Computed values

1. ordered Sn0.5Si0.5C (space group #160): PBE+D3(BJ) (remark: doubtful: it includes the strain energy of another functional's geometry) enthalpy of formation 0.37 eV/atom
2. TlAlPAs (space group P3m1): HSE06 calculated min. direct gap 0.215 eV